orthorhombic Rb3Ti2Br9 (space group Cmc21, orthorhombic) / r2SCAN+U+rVV10 / effective hole mass parallel to b 4.0 mₑ / hole mass along the a-axis 11 mₑ / mh* (∥ c) 19 mₑ
triclinic Bi3O2(AsO4)2 (space group P-1, triclinic) / DFT (r2SCAN) / m*h (6° off [111]) 1.6 mₑ / mh at 20° to [100] 3.6 mₑ / m*h (18° off [01−1]) 14 mₑ
orthorhombic Cs3TaS4 (space group Pnma, orthorhombic) / r2SCAN+rVV10 / hole mass along the a-axis 7.5 mₑ / effective hole mass parallel to b 7.8 mₑ / mh* (∥ c) 46 mₑ
monoclinic Ba3Te2F2 (space group C2/m, monoclinic) / r2SCAN+rVV10 / m*h (13° off [10−1]) 0.45 mₑ / effective hole mass parallel to b 1.1 mₑ / m*h (18° off [101]) 1.7 mₑ
orthorhombic TlAlSiO4 (space group Pnma, orthorhombic) / DFT (r2SCAN) / hole mass along the a-axis 2.7 mₑ / mh* (∥ c) 4.7 mₑ / effective hole mass parallel to b 6.7 mₑ
Mn4GeS8 (space group F222) / DFT (r2SCAN) / mh* (∥ c) 1.0 mₑ / hole mass along the a-axis 3.5 mₑ / effective hole mass parallel to b 4.2 mₑ
monoclinic C6H16N2O6P2Pb (space group C2/c, monoclinic) / r2SCAN+rVV10 / mh* (∥ c) 1.2 mₑ / hole effective mass perpendicular to the bc plane 9.7 mₑ / effective hole mass parallel to b 14 mₑ
NaInSeS (space group I212121) / r2SCAN+rVV10 / mh* (∥ c) 0.46 mₑ / hole mass along the a-axis 1.2 mₑ / effective hole mass parallel to b 1.4 mₑ
triclinic C12H17PS (space group P1, triclinic) / r2SCAN+rVV10 / m*h (8° off [11−1]) 3.5 mₑ / m*h (21° off [1−11]) 17 mₑ
triclinic C14H15BrN2O (space group P-1, triclinic) / r2SCAN+rVV10 / m*h (10° off [1−10]) 13 mₑ / hole effective mass at 25° from the normal to the bc plane 28 mₑ / hole effective mass at 11 degrees from the crystallographic c direction 40 mₑ
trigonal PaO2F (space group P3m1, trigonal) / DFT (r2SCAN) / hole effective mass mh* in the (001) plane 3.8 mₑ / mh* (∥ c) 0.60 mₑ
orthorhombic Rb2Hg3Se4 (space group Ibam, orthorhombic) / r2SCAN+rVV10 / mh* (∥ c) 1.5 mₑ / hole mass along the a-axis 3.0 mₑ / effective hole mass parallel to b 4.1 mₑ
monoclinic Na3ZrV2S6 (space group C2/m, monoclinic) / DFT (r2SCAN) / effective hole mass parallel to b 3.2 mₑ / hole effective mass at 8° from the normal to the bc plane 3.9 mₑ / hole effective mass at 8 degrees from the crystallographic c direction 6.4 mₑ
hexagonal terbium indate (space group P63cm, hexagonal) / DFT (r2SCAN) / hole effective mass mh* in the (001) plane 3.9 mₑ / mh* (∥ c) 1.6 mₑ
monoclinic TlH4Cl (space group C2/m, monoclinic) / r2SCAN+rVV10 / effective hole mass parallel to b 0.35 mₑ / mh* (∥ c) 0.36 mₑ
Li5Ni7O12 (space group C2) / r2SCAN+U / hole effective mass at 22° from the normal to the bc plane 0.85 mₑ / effective hole mass parallel to b 4.6 mₑ / m*h (3° off [10−1]) 6.5 mₑ